DFT results

When TiW7 (P4/mmm) is calculated with DFT-r2SCAN, the mean energy of a set of vacancies is 4.07 eV.
When TlMg₁₆Ga₇P₈N₃₂ (Cm, No. 8) is calculated with r2SCANh, the net moment is 0.00 μB per atom.
We ran r2SCAN+rVV10 on AuOCl (R-3) and found that its density is 7.24 g/cm³, its energy above competing phases is -23 meV/atom and its cohesive energy is 2.98 eV/atom.
When hafnium niobium carbide (Hf₂NbC₃) (P-3m1, No. 164) is calculated with r2SCAN+rVV10, the net moment is 0.00 μB per atom.
When the point defect Ag_Cd in ordered CdSe₀.₂₅S₀.₇₅ (Pmn2₁, No. 31) is calculated with r2SCAN+rVV10, against HSE06's band edges, the defect's acceptor level, above the valence-band top is 0.83 eV and the defect's deepest level, from the nearer band edge is 0.83 eV.
When zirconium tungsten molybdenum oxide (ZrWMoO₈) (P3m1, No. 156) is calculated with r2SCAN+D4, the density is 4.67 g/cm³ and the energy above competing phases is 40 meV/atom.
When lanthanum cobalt silicide (LaCoSi₃) (I4mm, No. 107) is calculated with r2SCAN+rVV10, the share of the equilibrium shape on {001} is 1.9 %.
When Sc₂GeSe₄ (Fd-3m, No. 227) is calculated with r2SCAN+rVV10, the shear modulus is 8 GPa and the Young's modulus is 24 GPa.
When Ta₂As₄O₁₅ (P2₁, No. 4) is calculated with DFT-r2SCAN, the volume is 15.3 Å³ per atom.
We ran r2SCAN+rVV10, harmonic on ordered TlSe₀.₅S₀.₅ (Fmmm, No. 69) and found that its lowest optical phonon at Γ (negative if imaginary) by r2SCAN is 13 cm⁻¹, its highest phonon at Γ without the LO shift by r2SCAN is 283 cm⁻¹, its lowest phonon among the waves that double the cell (negative if imaginary) by r2SCAN is 9 cm⁻¹, its most imaginary phonon (negative, or 0 if there is none) by r2SCAN is 0 cm⁻¹, its top of the phonon spectrum by r2SCAN is 283 cm⁻¹ and its mean phonon frequency by r2SCAN is 107 cm⁻¹.
When the (311) surface of CaB12 (Fm-3m) is calculated with r2SCAN+rVV10, the work function is 3.86 eV.
When palladium boride (Pd₇B₃) (P6₃mc, No. 186) is calculated with DFT-r2SCAN, the density is 10.47 g/cm³, the energy above competing phases is 26 meV/atom, the cohesive energy is 4.97 eV/atom and the states at Fermi level is 0.35 per eV per atom.
When silver cadmium tin telluride (Ag₂CdSnTe₄) (I-42m, No. 121) is calculated with QSGW, the calculated band gap is 0.89 eV.
We ran r2SCAN+rVV10 on SbBO₃ (C2/c, No. 15) and found that its net moment is 0.00 μB per atom.
When the (110) face of ThAg₂Cd intermetallic (Fm-3m, No. 225) is calculated with RPA, on RPBE's structures, the adsorption energy of CO in the RPA is -1.31 eV.
We ran r2SCAN+rVV10 on the neutral point defect V_N in magnesium chromium nitride (Mg₂CrN₃) (Cmc2₁, No. 36) and found that its change of the net moment by a vacancy is 1 μB.
When the neutral point defect V_Pt in scandium platinum germanide (Sc₂PtGe) (P2₁/m, No. 11) (Pt-rich) is calculated with DFT-r2SCAN, the defect formation energy is 3.04 eV.
When 6H-BaFeO₃ (P6₃/mmc, No. 194) is calculated with DFT-r2SCAN, the energy of formation is -2.24 eV per atom.
We ran DFT-r2SCAN on NaAg7Cr8Zr8S32 (Fmm2) and found that its bulk modulus is 77 GPa.
When calcium palladium antimonide (Ca₂Pd₆Sb) (R-3m, No. 166) (spin-restricted) is calculated with DFT-r2SCAN, the energy of formation is -0.68 eV per atom.
When praseodymium copper sulfide (PrCuS₂) (P2₁/c, No. 14) is calculated with derived from a search for surface states (r2SCAN+rVV10) (remark: may differ on a face or cut of like energy; 4f levels left out), the share of the crystal's semilocal gap that the face keeps is 96 %.
We ran r2SCANh on magnesium mercury tungsten oxide (Mg₁₅HgW₈O₄₀) (Cm, No. 8) and found that its net moment is 0.00 μB per atom.
We ran RPA on RPBE's orbitals, for r2SCAN's lowest face on nickel iridium silicide (NiIrSi) (F-43m, No. 216) and found that its surface energy by the RPA is 2.27 J/m².
When Ba₃PdZn₂ intermetallic (Pnma, No. 62) is calculated with DFT-r2SCAN, the volume is 35.5 Å³ per atom.